Calculated properties

amorphous SiO2 with 4.1 F atoms/nm², B atom (in BCl2; bonded to 2 Cl, and to O of the surface) of reacted BCl3 (split into BCl2 (on O) and Cl (on Si)), at a coverage of 0.69/nm²; PBEsol ΔSCF on r2SCAN+rVV10 geometries (remark: not checked against measurements; one small patch, and a learned potential made the glass; the surface is metastable, as it has a lower form; other products may be lower); core-level B 1s binding-energy shift (relative to B bonded to 3 Cl in gaseous BCl3) -0.42 eV
BN (space group #216), pair made of hydrogen at an interstitial site and hydrogen at an interstitial site, charge 0, atom: B with 2 H at 1.09 to 1.44 Å and 3 N at 1.54 Å, 1.1 Å from the defect; HSE06 ΔSCF on r2SCAN geometries (remark: such values missed their lab check, which had only other elements); core-level B 1s binding-energy shift (relative to the perfect crystal) -1.55 eV